First-principles data

Formula & Space group & Case & Theory & Result \\
\hline
rhombohedral Mg3V2O8 (magnesium orthovanadate) & R-3m, rhombohedral & - & DFT-r2SCAN & net magnetization 0.00 μB/atom \\
orthorhombic La3NS3 & Pnma, orthorhombic & - & r2SCAN+D4 & G 31 GPa; Young's modulus of elasticity 78 GPa \\
cubic BaWO3 & Pm-3m, cubic & - & r2SCAN+rVV10 & maximum local magnetic moment 0.57 μB; magnetization 0.00 T; magnitude of the spin polarisation of the Fermi-level density of states 0.00 %; energy gain of the FM state over the most stable alternative spin configuration -15.2 meV per magnetic atom \\
Ga24WB7N32 & P1 & - & DFT-r2SCAN & net magnetization 0.05 μB/atom \\
rhombohedral HgGa2Se2 & R-3m, rhombohedral & - & r2SCAN+D4 & net magnetization 0.00 μB/atom \\
orthorhombic Hg2SiO4 & Pbcn, orthorhombic & - & r2SCAN+D4 & formation energy from the elements -1.53 eV atom⁻¹ \\
orthorhombic KBi2CuS4(001) surface & Cmc21, orthorhombic & - & DFT-r2SCAN & γ_surf 0.32 J/m^2 \\
monoclinic YZr2N3(131) surface & C2/m, monoclinic & - & DFT-r2SCAN & γ_surf 1.45 J/m^2 \\
Ni2TiIn & Fm-3m & (331) surface, no spin & DFT-r2SCAN & electron work function 4.04 eV \\
monoclinic GaSb(BO3)2(11-1) surface & C2, monoclinic & - & DFT-r2SCAN & γ_surf 0.70 J/m^2 \\
monoclinic WO3 (tungsten(VI) oxide) & P21/c, monoclinic & - & DD-r2SCANH with spin-orbit coupling & DD-r2SCANH minimum direct gap minus fundamental gap 0.00 eV \\
trigonal Pd13Sn9 & P3121, trigonal & - & DFT-r2SCAN & net magnetization 0.00 μB/atom \\